| formula | space group | system | method | result | measured |
|---|---|---|---|---|---|
| CoFe2S4 | Fd-3m | - | DFT (PBE) | maximum magnetic moment on an individual atom 1.50 μB; magnetic polarization J 0.15 T; unsigned degree of spin polarisation at EF 12 %; energy gain of the FM state over the most stable alternative spin configuration -8 meV per magnetic atom | - |
| Rb4RaU3O12 | Amm2 | no spin | r2SCAN+rVV10 | heat of formation -3.00 eV per atom | - |
| ordered Cs0.8Rb0.2Br | R-3m | - | HSEsol | total magnetic moment per atom 0.00 μB per atom | - |
| Li2AgNbO4 | I-42m | - | hybrid DFT (HSE06) | computed band-gap energy 3.68 eV | - |
| YWC2 | Pnma | - | DFT (r2SCAN) | volume per atom 13.0 A^3/atom | - |
| (POCl3)2(Cl2) | P-1 | - | PBE+D3 | volume per atom 26.9 A^3/atom | - |
| Hg7Ga11Ge7P25 | P1 | - | hybrid DFT (HSE06) | computed band-gap energy 1.55 eV | - |
| Pb(OH)4 | Pc | - | r2SCAN+rVV10 | crystal density 5.50 g/cm^3; energy relative to competing phases 56 meV/atom; cohesive energy (E_coh) 3.65 eV per atom | - |
| Y5P4 | R-3m | no spin | DFT (r2SCAN) | volume per atom 24.7 A^3/atom | - |
| SbAsP2Se6 | Cm | - | vdW-DF-cx | crystal density 5.30 g/cm^3; energy relative to competing phases 21 meV/atom | - |
| wurtzite manganese(II) oxide | - | - | r2SCAN+rVV10 | crystal density 4.64 g/cm^3; energy relative to competing phases 8 meV/atom; cohesive energy (E_coh) 5.08 eV per atom | MnO (manganosite, periclase group, Fm-3m): density 5.365 g/cm³; MnO (rock-salt, Fm-3m): cohesive energy 4.75 eV per atom |
| NaZr2Zn6 | P6/mmm | - | DFT (r2SCAN) | total magnetic moment per atom 0.00 μB per atom | - |
| Rb2SF6 | R3m | - | DFT (r2SCAN) | crystal density 3.38 g/cm^3; energy relative to competing phases 68 meV/atom; cohesive energy (E_coh) 3.31 eV per atom | - |
| beta-copper pyrophosphate | C2/m | - | DFT (r2SCAN) | spin polarisation of the current along its most favourable direction 0.0 %; maximal altermagnetic spin-splitting energy 0.00 eV; mean altermagnetic band splitting 0.000 eV | - |
| Li4SeO5 | C2/c | - | DFT (r2SCAN) | crystal density 3.23 g/cm^3; energy relative to competing phases -22 meV/atom; cohesive energy (E_coh) 4.04 eV per atom | - |
| NaClO4·H2O | C2/c | - | an optimally tuned hybrid | computed band-gap energy 10.99 eV | - |